zero-bias MIM junction of FE Hf0.5Zr0.5O2(001) (Pca2_1) with Mo(110) on both sides, 6 cation planes thick, ordered alloy, bcc Mo strained to fit the film, abrupt single-domain model, polarization counted from cubic fluorite, at the interface that the polarization points away from
functional: r2SCAN+rVV10
remark: not checked against measurements
interfacial Zr–Mo contact density (Zr in the film, Mo in the electrode): 13.9 per nm²
shortest Zr(film)–Mo(electrode) distance: 2.93 Å
average Zr(film)–Mo(electrode) bond length: 3.41 Å